With LDA against the same structure, we obtain for Li3NbO4 (P2/c, #13) (compare: structure) a total energy in the local density approximation minus that of the lower structure in the attempt's report of 4 meV atom⁻¹.

With LDA against the same structure, we obtain for anticotunnite Na2S (compare: structure) a total energy in the local density approximation minus that of the lower structure in the attempt's report of 27 meV atom⁻¹.

Calculations on PtO2 (R-3m, #166) (compare: structure) with LDA against the same structure yield a total energy in the local density approximation minus that of the lower structure in the attempt's report of 84 meV atom⁻¹.

Calculations on ReO3-type ScF3 (compare: structure) with LDA against the same structure yield a total energy in the local density approximation minus that of the lower structure in the attempt's report of 12 meV atom⁻¹.

Calculations on KAl(SO4)2 (P-3m1) (compare: structure) with LDA against the same structure yield a total energy in the local density approximation minus that of the lower structure in the attempt's report of 36 meV atom⁻¹.

Calculations on CsYCdTe3 (R3m, #160) (compare: structure) with LDA against the same structure yield a total energy in the local density approximation minus that of the lower structure in the attempt's report of 43 meV atom⁻¹.

Calculations on KAuO2 (Immm, #71) (compare: structure) with LDA against the same structure yield a total energy in the local density approximation minus that of the lower structure in the attempt's report of 22 meV atom⁻¹.

With LDA against the same structure, we obtain for Ca2Si (Fm-3m) (compare: structure) a total energy in the local density approximation minus that of the lower structure in the attempt's report of 43 meV atom⁻¹.

Calculations on LiLuO2 (P21/c, #14) (compare: structure) with LDA against the same structure yield a total energy in the local density approximation minus that of the lower structure in the attempt's report of 18 meV atom⁻¹.

Calculations on Pd2Ga (I4/mmm, #139) (compare: structure) with LDA against the same structure yield a total energy in the local density approximation minus that of the lower structure in the attempt's report of 76 meV atom⁻¹.

Calculations on KNbF6 (P-31c, #163) (compare: structure) with LDA against the same structure yield a total energy in the local density approximation minus that of the lower structure in the attempt's report of 22 meV atom⁻¹.

With LDA against the same structure, we obtain for BeCN2 (I-4m2) (compare: structure) a total energy in the local density approximation minus that of the lower structure in the attempt's report of 161 meV atom⁻¹.

Calculations on MnO2 (P2/m) (compare: structure) with LDA against the same structure yield a total energy in the local density approximation minus that of the lower structure in the attempt's report of 85 meV atom⁻¹.

Calculations on Ca2PtAu (Fm-3m) (compare: structure) with LDA against the same structure yield a total energy in the local density approximation minus that of the lower structure in the attempt's report of 21 meV atom⁻¹.

Calculations on LuTaO4 (P21, #4) (compare: structure) with LDA against the same structure yield a total energy in the local density approximation minus that of the lower structure in the attempt's report of 32 meV atom⁻¹.